DFT results

| formula | space group | theory | calculated smallest direct gap [eV] |
|---|---|---|---|
| CaSrHf$_2$O$_6$ | Amm2 | HSE06@PBE | 5.943 |